DFT results

With r2SCAN+SOC, we obtain for a (110)-oriented tetragonal Ta-Pt compound TaPt surface [P4/mmm] (5.9 Å film) a work function of 4.54 eV. Calculations on a (100)-oriented tetragonal Mg-Ir-Zn compound MgIrZn2 surface [I4/mmm] (5.7 Å film) with r2SCAN+SOC (remark: doubtful: it includes the strain energy of another functional's geometry) yield a surface energy of 1.60 J/m2. Calculations on Ni substituting for Si (Ni_Si) in tetragonal strontium rhodium cobalt silicide (SrRhCoSi2) [I-4m2] (1 in 10) with DFT-HSE06 yield a substitution energy of 2.54 eV. Calculations on orthorhombic Rh-Au-Zn compound RhAu2Zn5 [Fmmm] with DFT-PBEsol yield a density of states within about 0.4 eV of the Fermi level of 0.285 states/eV per atom. With DFT-HSE06, we obtain for BaAg3Te3 [R-3] a density of states within about 0.4 eV of the Fermi level of 0.516 states/eV per atom. With DFT-HSE06, we obtain for Ca2AgCu2 [C2/c] (remark: doubtful: it includes the strain energy of another functional's geometry) a formation energy of -0.15 eV/atom. Calculations on Si substituting for Ga in GaAl2BAs4 [R3m] (1 in 4) with DFT-PBEsol (remark: doubtful) yield a substitution energy of 1.05 eV. Calculations on a free-standing 2D crystal of trigonal SiTe [P-3m1] (1 layer) with HSE03+SOC (remark: doubtful) yield an electron affinity of 3.57 eV. Calculations on cubic vanadium rhodium antimonide (VRhSb) [F-43m] with DFT-HSE06 yield a density of states within about 0.2 eV of the Fermi level of 0.451 states/eV per atom, a spin polarisation near the Fermi level of 29.39 % and a largest spin moment on one atom of 1.624 μB. Calculations on NbSeI3 [C2/c] with r2SCAN+D3(BJ) yield a theoretical widest gap near the Fermi level of 0.894 eV and a theoretical gap between filled and empty levels of 0.894 eV. Calculations on the (100) surface of UPS [P4/nmm] (9.3 Å film) with PBEsol+D4 (remark: doubtful: it includes the strain energy of another functional's geometry) yield a surface energy of 1.83 J/m2. With DFT-r2SCAN, we obtain for the (11-20) surface of MoAs [P-6m2] (6.6 Å film) a mean distance to the nearest neighbour of 2.514 Å, a distance between the film's outermost nuclei of 5.508 Å and a shortest distance between two atoms of 2.478 Å. With r2SCAN+rVV10, we obtain for a (11-20)-oriented trigonal Pd-Ni-Ag-In compound Pd2Ni2AgIn5 surface [P3m1] (6.6 Å film) a surface energy of 1.23 J/m2. Calculations on Sr substituting for Ca in CaScSn6 [P4/mmm] (1 in 4) with DFT-HSE06 yield a density of states within about 0.4 eV of the Fermi level of 0.390 states/eV per atom. Calculations on kesterite Cu2ZnGeTe4 with PBEsol0 yield a theoretical gap between filled and empty levels of 1.279 eV. Calculations on a free-standing 2D crystal of rhombohedral Sn3TeSe8 [R-3m] (2 layers) with rVV10 yield an ionization potential of 5.81 eV. With r2SCAN+rVV10, we obtain for a (11-20)-oriented trigonal NaFeO6I surface [P312] (5.0 Å film) a magnetic moment of 0.44 μB/atom. With DFT (LDA), we obtain for a (0001)-oriented trigonal Pt-Ag compound Pt8Ag surface [P-31m] (13.6 Å film) (remark: doubtful) a density of states within about 0.2 eV of the Fermi level of 1.657 states/eV per atom. Calculations on Ge substituting for Bi in Ti6PdBi [Pm-3] (1 in 4) with DFT-r2SCAN yield a density of states within about 0.4 eV of the Fermi level of 1.042 states/eV per atom. Calculations on a (110)-oriented orthorhombic Sn2OFBr surface [Cmme] (7.7 Å film) with r2SCAN+D3(BJ)-ATM yield a surface energy of 0.30 J/m2. Calculations on a neutral Sr vacancy in Sr3AuIn3Ge2 [P31m] (27-atom cell, from the pure elements) with MACE-MPA-0 (machine-learned potential) yield a formation energy of 2.34 eV. With PET-OMat-S (machine-learned potential), we obtain for tetragonal Cr-Al compound Cr4Al5 [I4/mmm] an elastic constant C11 of 155.0 GPa, an elastic constant C12 of 9.99 GPa, an elastic constant C13 of 52.69 GPa, an elastic constant C33 of 154.7 GPa, an elastic constant C44 of 50.12 GPa and a highest zone-centre vibration of the computed cell of 368.8 cm⁻¹. Calculations on a neutral Bi vacancy in a sheet of BiRhBr6 (32-atom cell) with DFT-r2SCAN yield an electron affinity of 6.63 eV. With DFT-HSE06, we obtain for rhombohedral magnesium molybdenum oxide (Mg3MoO6) [R3] a theoretical widest gap near the Fermi level of 3.853 eV and a theoretical gap between filled and empty levels of 3.853 eV.